Simulation summary

InTbSr2S5 (Cmc21, no. 36)
functional: HSE06 hybrid DFT
remark: 4f levels left out
calculated bandgap energy: 2.8 eV

NpCuCsTe3 (Cmcm, no. 63)
functional: r2SCAN+rVV10
nearest-neighbour bond length d(Cu–Te): 2.61 Å
nearest-neighbour bond length d(Np–Te): 3.01 Å
nearest-neighbour bond length d(Cs–Te): 3.78 Å

PbTl2SiO4 (Pmn21, no. 31)
functional: r2SCAN+rVV10
6s-projected electron count per Tl site in the occupied bands: 1.7
barycentre of the filled part of the Tl 6s band referenced to the valence band edge Ev: -3.70 eV
6p-projected electron count per Tl site in the occupied bands: 0.8
barycentre of the filled part of the Tl 6p band referenced to the valence band edge Ev: -3.18 eV
6s-projected electron count per Pb site in the occupied bands: 1.7
barycentre of the filled part of the Pb 6s band referenced to the valence band edge Ev: -5.98 eV

Ag5Mg6Ge (P2/m, no. 10)
functional: r2SCAN meta-GGA
450 nm reflectance: 78 %
550 nm reflectance: 79 %
633 nm reflectance: 77 %
650 nm reflectance: 77 %

SrLaIr2Ga2 (P-3m1)
functional: r2SCAN meta-GGA
principal component of the electric field gradient at the strontium site: -6.76 ×10²¹ V/m²
EFG asymmetry (Sr): 0.00
absolute value of the nuclear quadrupole coupling constant of strontium: 49.8 MHz
highest NQR transition frequency for Sr: 8.30 MHz
principal component of the electric field gradient at the lanthanum site: -11.5 ×10²¹ V/m²
EFG asymmetry (La): 0.00

ZnLaAsN (P63mc, no. 186)
functional: r2SCAN meta-GGA
nearest-neighbour bond length d(Zn–N): 1.93 Å
nearest-neighbour bond length d(La–N): 2.39 Å
nearest-neighbour bond length d(Zn–As): 2.51 Å

PaYN2Te (I4mm, no. 107)
functional: r2SCAN shifted to the HSE06 gap
static refractive index n(0): 3.02
optical permittivity ε_opt: 9.13
refractive index at 589 nm: 3.51
double refraction at long wavelengths: 0.258
double refraction for 589 nm light: 0.445
lowest photon energy with direct absorption coefficient α_dir ≥ 1 μm⁻¹: 2.20 eV

Ta7Nb2Pd (P-1)
functional: r2SCAN meta-GGA
formation energy per atom: 0.0 eV per atom

Sn2Rh2Ca (I4/mmm, no. 139)
functional: r2SCAN meta-GGA
imaginary part of the interband dielectric function at 3 eV: 12
imaginary part of the interband dielectric function at 5 eV: 5.8

Al5Pd6Ti (Immm, no. 71)
functional: r2SCAN meta-GGA
imaginary part of the interband dielectric function at 0.5 eV: 89
imaginary part of the interband dielectric function at 0.75 eV: 54
imaginary part of the interband dielectric function at 1 eV: 38
imaginary part of the interband dielectric function at 1.25 eV: 32
imaginary part of the interband dielectric function at 1.5 eV: 27
imaginary part of the interband dielectric function at 2 eV: 15

IrNaRb2Cl6 (P-3m1, no. 164)
functional: HSE06 hybrid DFT
calculated bandgap energy: 3.5 eV

Hf2CuSi2 (C2/m)
functional: r2SCAN meta-GGA
cell volume per atom: 16 A^3/atom

Y2CaTe4 (Cmcm, no. 63)
functional: r2SCAN+rVV10
cell volume per atom: 33 A^3/atom

Ta2NiSe7 (C2/m)
functional: r2SCAN+rVV10
D(EF): 0.12 per eV per atom

C11H22N2S4 (P21, no. 4)
functional: r2SCAN+rVV10 shifted to the HSE06 gap
RI at 589 nm (vibration direction 9° from a): 1.67
refractive index n for 589 nm light polarised almost normal to the a–b plane: 1.88
RI at 589 nm (along b): 1.93

Hg2IrF6 (P42/mnm)
functional: r2SCAN+rVV10
net spin moment with SOC: 0.83 μB per formula unit

Ni2Ag2AsO6 (C2/m, no. 12)
functional: r2SCAN+U
mean atoms-in-molecules (AIM) charge on Ag: 0.70 e
mean atoms-in-molecules (AIM) charge on Ni: 1.36 e
mean atoms-in-molecules (AIM) charge on As: 2.79 e
mean atoms-in-molecules (AIM) charge on O: -1.15 e

InScMnTe3 (P21/m, no. 11)
functional: r2SCAN+rVV10
Bader volume averaged over Mn sites: 15.0 Å3
Bader volume averaged over Sc sites: 12.1 Å3
Bader volume averaged over In sites: 29.7 Å3
Bader volume averaged over Te sites: 41.8 Å3

SnY (Cmcm, no. 63)
functional: r2SCAN meta-GGA
avg. Im ε_inter for λ from 800 to 2500 nm: 18

Au2HoSi2 (I4/mmm, no. 139)
functional: r2SCAN meta-GGA
bulk modulus K: 130 GPa

CsCO3 (P21/c, no. 14)
functional: r2SCAN meta-GGA
b-axis hole mass mh,b: 11 mₑ
effective mass of holes normal to the (100) plane: 16 mₑ

VAu3Te4 (P-43m, no. 215)
functional: r2SCAN+rVV10
formation energy per atom: -0.1 eV per atom

Hg3RbCs2F12 (C2, no. 5)
functional: HSE06 hybrid DFT
calculated bandgap energy: 1.2 eV

Pt4Sc3Si4 (Immm, no. 71)
functional: r2SCAN meta-GGA
L* (CIELAB colour): 75
CIE a*: 1
CIELAB b* (+ yellow, − blue): 6
colour coordinate C* (CIELAB): 6

K2Pb(SO4)2 (R-3m)
functional: r2SCAN meta-GGA
band gap pressure coefficient: 58.9 meV/GPa
calculated band-gap deformation potential dE_g/d ln V: -2.81 eV
calculated volume deformation potential of the minimum direct band gap: -3.38 eV
K: 47.7 GPa

In3La2Ca (P-3m1, no. 164)
functional: r2SCAN meta-GGA
mean atoms-in-molecules (AIM) charge on Ca: 1.32 e
mean atoms-in-molecules (AIM) charge on La: 1.20 e
mean atoms-in-molecules (AIM) charge on In: -1.24 e

YAgPd6O8 (Pm-3)
functional: r2SCAN meta-GGA
free-carrier plasma frequency: 1.05 eV
rms Fermi velocity ⟨v_F²⟩^(1/2): 1.74 ×10⁵ m/s
bulk resistivity × electron mean free path: 84.6 ×10⁻¹⁶ Ω m²

InWZr2 (P4/mmm, no. 123)
functional: r2SCAN meta-GGA
imaginary part of the interband dielectric function at 0.5 eV: 19
imaginary part of the interband dielectric function at 0.75 eV: 35
imaginary part of the interband dielectric function at 1 eV: 22
imaginary part of the interband dielectric function at 1.25 eV: 20
imaginary part of the interband dielectric function at 1.5 eV: 20
imaginary part of the interband dielectric function at 2 eV: 22

HgCuRbSe2 (P2/c, no. 13)
functional: r2SCAN+rVV10
Bader volume averaged over Rb sites: 28.5 Å3
Bader volume averaged over Cu sites: 17.7 Å3
Bader volume averaged over Hg sites: 23.6 Å3
Bader volume averaged over Se sites: 33.4 Å3

MnV2 (Cmcm, no. 63)
functional: r2SCAN meta-GGA
magnetic moment at the Mn site: -1.83 μ_B

CoFeS4 (P2/m)
functional: r2SCAN meta-GGA
S–S nearest-neighbor distance: 2.12 Å
nearest-neighbour bond length d(Fe–S): 2.24 Å
nearest-neighbour bond length d(Co–S): 2.26 Å

Ba8PtGa2 (C2/m)
functional: r2SCAN meta-GGA
Ba 5d partial density of states at the Fermi level per eV per Ba atom: 0.49
Pt 5d partial density of states at the Fermi level per eV per Pt atom: 0.083
Ga 4s partial density of states at the Fermi level per eV per Ga atom: 0.011
Ga 4p partial density of states at the Fermi level per eV per Ga atom: 0.74